Calculated properties

[r2SCAN+D3(BJ)] Sn2Ge2TeSe7, free-standing 2D crystal (remark: doubtful: it includes the strain energy of another functional's geometry): ΔE_mix vs. isostructural 2D SnGeSe4 and 2D SnGeTe4 = 16.50 meV/atom